## In6Rh4Ca in I-42m, #121
r2SCAN results
volume: 21.5 Å³ per atom